First-principles data

PBEsol+DMFT run on Al3Co2Ir in P4/mmm, neutral Ir-on-Al antisite (next to 6 Al and 8 Co), calculated in a cell of 24 atoms finished: largest lasting moment of a d shell in the paramagnet = 0.338 μB, largest instantaneous moment of a d shell = 1.375 μB
PBEsol+DMFT run on Ti3Pd2 in P4/mmm, (110) surface, 4.0 Å film finished: largest lasting moment of a d shell in the paramagnet = 0.766 μB, largest instantaneous moment of a d shell = 1.789 μB, mass enhancement of the quasiparticles = 1.599
PBEsol+DMFT run on CoGa2Mn in I4/mmm, Al replacing Ga, 1/16 substitution finished: largest lasting moment of a d shell in the paramagnet = 2.618 μB, largest instantaneous moment of a d shell = 2.966 μB
PBEsol+DMFT run on LiFeN in Pmn21 finished: largest lasting moment of a d shell in the paramagnet = 0.734 μB, largest instantaneous moment of a d shell = 2.000 μB, mass enhancement of the quasiparticles = 1.874
PBEsol+DMFT run on AlFe2Mo in Fm-3m (remark: not the ground state) finished: largest lasting moment of a d shell in the paramagnet = 0.594 μB, largest instantaneous moment of a d shell = 1.782 μB, mass enhancement of the quasiparticles = 1.847
PBEsol+DMFT run on NiPt4(1 1 0) surface in I4/m, 8.6 Å thick finished: largest lasting moment of a d shell in the paramagnet = 0.501 μB, largest instantaneous moment of a d shell = 1.068 μB, mass enhancement of the quasiparticles = 1.370
PBEsol+DMFT run on NiPtSi4 in P4/mmm finished: largest lasting moment of a d shell in the paramagnet = 0.010 μB, largest instantaneous moment of a d shell = 0.981 μB, mass enhancement of the quasiparticles = 1.032
PBEsol+DMFT run on CrAsSe in Pca21 finished: largest lasting moment of a d shell in the paramagnet = 3.335 μB, largest instantaneous moment of a d shell = 3.543 μB
PBEsol+DMFT run on AlCoMn2 in F-43m, Au replacing Al, 12.5% Au-doped finished: largest lasting moment of a d shell in the paramagnet = 3.250 μB, largest instantaneous moment of a d shell = 3.483 μB
PBEsol+DMFT run on Mg2NiSi(10-10) surface in P6_3/mmc, 3.5 Å thick finished: largest lasting moment of a d shell in the paramagnet = 0.039 μB, largest instantaneous moment of a d shell = 0.860 μB, mass enhancement of the quasiparticles = 1.032
PBEsol+DMFT run on Ge3LaNi(1 0 0) surface in I4mm, 4.4 Å thick finished: largest lasting moment of a d shell in the paramagnet = 0.068 μB, largest instantaneous moment of a d shell = 0.994 μB, mass enhancement of the quasiparticles = 1.131
PBEsol+DMFT run on NiO6V2 in Amm2, Sn replacing vanadium (7-fold site), 1/8 substitution finished: largest lasting moment of a d shell in the paramagnet = 1.794 μB, largest instantaneous moment of a d shell = 1.860 μB
PBEsol+DMFT run on MnCoPt2Ni2 in P2/m, (001) surface, 6.3 Å film finished: largest lasting moment of a d shell in the paramagnet = 3.887 μB, largest instantaneous moment of a d shell = 3.993 μB
PBEsol+DMFT run on CoFe2Se4 in C2/m, (010) surface, 8.7 Å film finished: largest lasting moment of a d shell in the paramagnet = 1.738 μB, largest instantaneous moment of a d shell = 2.305 μB, mass enhancement of the quasiparticles = 2.719
PBEsol+DMFT run on InTi3 in P4/mmm finished: largest lasting moment of a d shell in the paramagnet = 0.436 μB, largest instantaneous moment of a d shell = 1.703 μB, mass enhancement of the quasiparticles = 1.307
PBEsol+DMFT run on FeNiTe8Y10 in P4/m finished: largest lasting moment of a d shell in the paramagnet = 0.337 μB, largest instantaneous moment of a d shell = 1.730 μB, mass enhancement of the quasiparticles = 1.041